DFT results

| formula | space group | system | theory | result |
|---|---|---|---|---|
| orthorhombic In2AlAs3 | C222 | - | r²SCAN | hole mass (harmonic mean over directions) 0.142 m_e |
| tetragonal LaSiGeNbO8 | I-4m2 | - | SevenNet-l3i5 (machine-learned potential) | volume 13 Å³/atom |
| Cu2ScAlO4 | P-3m1 | - | GGA-PBEsol | lowest optical phonon at the zone centre (negative if imaginary) 57.06 cm⁻¹; mean electronic relative permittivity 5.899; long-wavelength refractive index (mean over directions) 2.429; birefringence (extraordinary less ordinary index) -0.245 |
| α-beryllium chloride | Ibam | +3.6% biaxial strain in the (001) plane | DFT-LDA | hole mass (harmonic mean over directions) 2.949 m_e; energy relative to the unstrained cell 3.370 meV/atom; mean in-plane stress, positive in tension 0.630 GPa |